Computed values

We ran PBEsol+D3(BJ) on rhombohedral lutetium oxyfluoride (LuOF) (space group R$\bar{3}$m, no. 166) and found that its formation energy is -4.02 eV/atom.
When tetragonal KAgO (space group I4/mmm, no. 139) is calculated with DFT-LDA, the formation energy is -0.91 eV/atom.
We ran DFT (PBEsol) on rhombohedral Ti$_{2}$CO (space group R$\bar{3}$m, no. 166) and found that its formation energy is -1.90 eV/atom.
When monoclinic HfTiV$_{2}$Si$_{8}$ (space group Cm, no. 8) is calculated with DFT (PBE), the formation energy is -0.40 eV/atom.
When trigonal GeSi$_{2}$C$_{2}$Sn (space group P3m1, no. 156) is calculated with DFT (PBEsol) (remark: doubtful: it includes the strain energy of another functional's geometry), the formation energy is 0.40 eV/atom.
We ran r2SCAN meta-GGA on orthorhombic Al$_{3}$SbAs$_{2}$ (space group Cmc2$_{1}$, no. 36) (remark: doubtful: it includes the strain energy of another functional's geometry) and found that its formation energy is -0.49 eV/atom.
We ran DFT (PBEsol) on Rb2MgZnH6 (space group Fm-3m) and found that its formation energy is -0.16 eV/atom.
We ran DFT (PBEsol) on monoclinic Na$_{3}$LiC$_{2}$O$_{6}$ (space group Cm, no. 8) (remark: doubtful: it includes the strain energy of another functional's geometry) and found that its formation energy is -1.78 eV/atom.